Formula; Case; Method; Bader net atomic charge on the reacting Cu atom, transition state [e]; Bader net atomic charge on the reacting Si atom, transition state [e]; Bader net atomic charge on the reacting Cl atom, transition state [e]
Cu(111) clean surface; reaction SiH2Cl2 → SiH2Cl* + Cl* (dissociative adsorption), 0.88 nm² cell; r²SCAN+rVV10; 0.16; 2.02; -0.59